DFT results

* amorphous Al2O3 with 7.2 F per nm², surface F atom (bonded to Al, and to Hf of the adsorbate; 0.5 Å below the adsorbate-free surface's top heavy atom; one of 2 alike) beside reacted HfCl4 (split into Cl3Hf (on F and O) and Cl (on Al)), coverage 0.90 per nm²: r2SCAN+rVV10 (remark: one small patch, and a learned potential made the glass; the surface is metastable, as it has a lower form; other products may be lower) F-Al bond distance 1.73 Å, d(F–Hf_ads) 2.26 Å